reaction Al(CH3)2Cl* → Al(CH3)Cl* + CH3* on Al-terminated θ-CuAl2(001) precovered with 3.8 (Cp) per nm², periodic surface cell of 1.83 square nanometres
functional: harmonic transition-state theory on r2SCAN+rVV10//rev-vdW-DF2
remark: the same calculation in rev-vdW-DF2 missed its lab check on clean surfaces' barriers; the surface itself rearranges; an adsorbed state may be short-lived; the barrier may be far too high, as the path may not begin at the reactant's lowest pose; the layer rearranges into a higher form than its reference, and a lower one may exist; the search may have missed a lower arrangement of the layer; may be too fast, as any rise to the separated fragments isn't counted
log10 of the forward rate constant in s⁻¹ (200 °C): -6.7
log10 of the forward rate constant in s⁻¹ (300 °C): -3.6
log10 of the forward rate constant in s⁻¹ (400 °C): -1.5